r²SCAN+rVV10 run on α-cristobalite SiO2(101) surface with 4.9 single silanol groups per nm², band of the C-H stretch of CH3 bonded to N (the higher in wavenumber of 2 such; 4 modes per cell) at the reacting site after the step O-SiMe3* + Sn(NMe2)4 → O-Sn(NMe2)3* + SiMe3(NMe2) (earlier: SiMe3(NMe2) binds at O-H and loses NMe2 as HNMe2), 1.6 nm² cell (remark: the product may have lower forms) finished: mean bond distance of the stretching bonds = 1.097 Å, Cartesian interatomic force constant along the bond = 28.7 eV/Å²